triclinic C6H16O14 (P-1), pressure: 4 GPa by HSE06+D3 -> largest H–ligand distance in the first coordination shell 1.012 Å, volume strain εV -8.924 %
C8H26Al2N4 (P-1), at 4.5 GPa by HSE06+D3 -> largest H–ligand distance in the first coordination shell 1.572 Å, volume strain εV -19.38 %
monoclinic C3H5N3O4 (Cc), pressure: 6 GPa by r²SCAN+D3(BJ) -> largest H–ligand distance in the first coordination shell 1.070 Å, volume strain εV -16.64 %
C6H8N10O10 (P-1), -1.6% biaxial strain in the (010) plane by HSE06+D3 -> largest H–ligand distance in the first coordination shell 1.029 Å, lattice strain perpendicular to the (010) planes 1.434 %
monoclinic C3H6MoN2O6 (P2_1/m), pressure: 3 GPa by r²SCAN+rVV10 -> largest H–ligand distance in the first coordination shell 1.075 Å, volume strain εV -9.953 %
monoclinic C8H6S2 (P2_1/c), -0.75% strain applied along the [001] axis by HSE06+D3 -> largest H–ligand distance in the first coordination shell 1.082 Å, average lateral strain 0.323 %
monoclinic C8H4N2S2 (P2_1/c), pressure: 1.5 GPa by HSE06+D3 -> largest H–ligand distance in the first coordination shell 1.081 Å, volume strain εV -9.870 %
monoclinic C30H18 (C2/c), pressure: 2 GPa by HSE06+D3 -> largest H–ligand distance in the first coordination shell 1.083 Å, volume strain εV -11.43 %
triclinic C8H6I4 (P-1), pressure: 3 GPa by r²SCAN+D3(BJ) -> largest H–ligand distance in the first coordination shell 1.084 Å, volume strain εV -14.82 %
C14H10N4O4 (P-1), at 1 GPa by HSE06+D3 -> largest H–ligand distance in the first coordination shell 1.081 Å, volume strain εV -7.070 %
triclinic C20H17ClN2O4 (P1), pressure: 4 GPa by HSE06+D3 -> largest H–ligand distance in the first coordination shell 1.088 Å, volume strain εV -15.66 %
C8H8ClNO6 (P-1), at 4 GPa by HSE06+D3 -> largest H–ligand distance in the first coordination shell 1.083 Å, volume strain εV -15.21 %
C6H2F4O2 (P21/c), at 1.5 GPa by HSE06+D3 -> largest H–ligand distance in the first coordination shell 0.986 Å, volume strain εV -8.034 %
triclinic C3H7PO2 (P-1) by HSE06+D3 -> largest H–ligand distance in the first coordination shell 1.410 Å